{"formula": "SiSn", "sg": "Fm3̄m", "case": "+1.5% biaxial strain in the (001) plane, other dimensions held", "xc": "GGA-PBE", "lowest zone-center optical phonon frequency (negative if imaginary) [cm-1]": 157.0}